Calculations on N on O's site in amorphous InGaZnO4 (charge -1, as a nitride ion, with N bonded to Ga at 1.89 Å, Ga at 1.89 Å, Zn at 1.98 Å, Zn at 2.00 Å) with DFT-r2SCAN (remark: a learned potential made the glass) yield a highest local vibrational mode frequency of the defect (harmonic, frozen host) of 713 1/cm and a net charge on that N (Bader partitioning) of -1.57 e.